At the harmonic transition-state theory on RPBE//rev-vdW-DF2 level, the reaction RhCp(CO)2* → Rh(cyclo[CCHCHCHCH])(CO)2* + H* on Rh(100) shows a log10 of the reaction probability per collision from the gas (300 °C) of 0.0.